Relaxed structures from a DFT study of perovskite BaTiO3 with 1 Mg for Ti and 1 O vacancy in 8 formula units; lowest arrangement found, stress-free

They can include metastable forms, forms that only their symmetry keeps from distorting, and reference structures, such as a clean host or a free molecule. Many lattices were held, and may come from another functional. Learned potentials proposed many of the starting structures, and made any amorphous part.

A crystal, started in the perovskite structure (8 Ba, 1 Mg, 23 O and 7 Ti atoms), loosely relaxed in PBEsol with the lattice free:
39
Lattice="7.9718 -0.0034 -0.0031 -0.0034 8.0438 0.0062 -0.0031 0.0062 7.9531" pbc="T T T"
Ba 3.972 4.086 0.023
Ba 7.93 4.069 0.013
Ba 7.926 8.03 0.048
O 1.995 6.154 0.068
Ba 3.994 8.025 0.06
O 2.003 0.088 1.984
Ti 1.921 1.929 2.035
O 0.048 2.032 1.97
O 4.026 2.031 1.967
Ti 5.901 2.099 2.049
O 5.989 3.981 1.97
O 2.003 4.055 1.987
O -0.004 6.024 1.984
Ti 1.926 5.968 1.991
O 4.032 6.024 1.983
Ti 5.928 6.091 2.022
O 5.985 8.004 1.976
O 5.993 1.992 3.923
O 5.976 6.005 3.934
O 1.994 6.155 3.909
Ba 3.999 8.019 3.945
O 2.018 1.93 4.002
Ba 3.973 4.09 3.984
Ba 7.925 4.071 3.985
Ba 7.913 8.021 3.951
O 0.083 1.883 5.94
O 3.96 1.898 5.94
O 5.97 3.908 5.944
Ti 5.903 2.047 6.027
Ti 1.952 2.216 5.989
O 1.976 3.964 5.968
Mg 1.977 5.919 5.969
O 4.039 6.091 5.955
O 7.897 6.092 5.953
Ti 5.967 6.155 6.008
O 5.97 8.034 5.951
O 2.018 1.922 7.873
O 5.989 1.991 7.909
O 5.975 6.01 7.946

A crystal, started in the perovskite structure (Ba8MgTi7O23), relaxed in PBEsol with the lattice free:
{"group": "Cm", "cell": {"a": 11.253, "b": 11.246, "c": 8.062, "beta": 90.07}, "sites": [["Ba", "2a", 0.0039, 0, 0.009], ["Ba", "2a", 0.4949, 0, 0.0059], ["Ba", "2a", 0.4977, 0, 0.4988], ["Ba", "2a", 0.5, 0.5, 0.4973], ["Ba", "4b", 0.2485, 0.2452, 0.0076], ["Ba", "4b", 0.2486, 0.2487, 0.4981], ["Mg", "2a", 0.2498, 0.5, 0.2649], ["O", "2a", 0.2499, 0.5, 0.5077], ["O", "2a", 0.2518, 0, 0.9907], ["O", "2a", 0.2523, 0, 0.4953], ["O", "4b", 0.0014, 0.2493, 0.9894], ["O", "4b", 0.0014, 0.2491, 0.4956], ["O", "4b", 0.1215, 0.3703, 0.2366], ["O", "4b", 0.1287, 0.1224, 0.2489], ["O", "4b", 0.1291, 0.1236, 0.7447], ["O", "4b", 0.1324, 0.3784, 0.7628], ["O", "4b", 0.3756, 0.1244, 0.2489], ["O", "4b", 0.3757, 0.3782, 0.7609], ["O", "4b", 0.3796, 0.1271, 0.7451], ["O", "4b", 0.38, 0.3712, 0.2364], ["Ti", "2a", 0.2422, 0, 0.7565], ["Ti", "2a", 0.2467, 0, 0.2625], ["Ti", "2a", 0.2473, 0.5, 0.7252], ["Ti", "4b", 0.4935, 0.2495, 0.7632], ["Ti", "4b", 0.4977, 0.2473, 0.2605]]}

A crystal, started in the perovskite structure (Ba8MgTi7O23), relaxed in r2SCAN+rVV10 with the lattice free:
{"group": "Cm", "cell": {"a": 11.285, "b": 11.277, "c": 8.105, "beta": 90.1}, "sites": [["Ba", "2a", 0.0032, 0, 0.009], ["Ba", "2a", 0.4955, 0, 0.006], ["Ba", "2a", 0.4979, 0, 0.4988], ["Ba", "2a", 0.4999, 0.5, 0.4973], ["Ba", "4b", 0.2486, 0.2459, 0.0076], ["Ba", "4b", 0.2487, 0.2489, 0.498], ["Mg", "2a", 0.2498, 0.5, 0.2668], ["O", "2a", 0.2498, 0.5, 0.5078], ["O", "2a", 0.2518, 0, 0.9893], ["O", "2a", 0.2522, 0, 0.4942], ["O", "4b", 0.0013, 0.2493, 0.9882], ["O", "4b", 0.0013, 0.2492, 0.4946], ["O", "4b", 0.1216, 0.3704, 0.2378], ["O", "4b", 0.129, 0.1222, 0.2487], ["O", "4b", 0.1292, 0.1233, 0.7448], ["O", "4b", 0.1325, 0.3786, 0.7621], ["O", "4b", 0.3756, 0.3782, 0.7602], ["O", "4b", 0.3758, 0.1246, 0.2487], ["O", "4b", 0.3799, 0.1274, 0.7452], ["O", "4b", 0.3799, 0.3713, 0.2376], ["Ti", "2a", 0.2418, 0, 0.7575], ["Ti", "2a", 0.2463, 0, 0.2633], ["Ti", "2a", 0.2473, 0.5, 0.7242], ["Ti", "4b", 0.4934, 0.2494, 0.7636], ["Ti", "4b", 0.4975, 0.2471, 0.2614]]}

A crystal, started in the perovskite structure (Ba8MgTi7O23), relaxed in LDA with the lattice free:
{"group": "Cm", "cell": {"a": 11.146, "b": 11.143, "c": 7.959, "beta": 90.03}, "sites": [["Ba", "2a", 0.0005, 0, 0.4971], ["Ba", "2a", 0.0042, 0, 0.0068], ["Ba", "2a", 0.4952, 0, 0.0057], ["Ba", "2a", 0.4986, 0, 0.4977], ["Ba", "4b", 0.2494, 0.2454, 0.0063], ["Ba", "4b", 0.2496, 0.249, 0.4974], ["Mg", "2a", 0.25, 0.5, 0.264], ["O", "2a", 0.2502, 0.5, 0.5074], ["O", "2a", 0.2513, 0, 0.9935], ["O", "2a", 0.2516, 0, 0.4969], ["O", "4b", 0.0011, 0.2494, 0.9915], ["O", "4b", 0.0011, 0.2494, 0.498], ["O", "4b", 0.1216, 0.3709, 0.2372], ["O", "4b", 0.1274, 0.1232, 0.2494], ["O", "4b", 0.1278, 0.1241, 0.7456], ["O", "4b", 0.1302, 0.378, 0.7626], ["O", "4b", 0.3739, 0.3782, 0.7618], ["O", "4b", 0.3746, 0.1241, 0.2494], ["O", "4b", 0.3781, 0.1263, 0.7459], ["O", "4b", 0.3793, 0.3713, 0.2371], ["Ti", "2a", 0.2445, 0, 0.7541], ["Ti", "2a", 0.249, 0, 0.2594], ["Ti", "2a", 0.2492, 0.5, 0.7261], ["Ti", "4b", 0.4965, 0.2484, 0.761], ["Ti", "4b", 0.4994, 0.2491, 0.258]]}
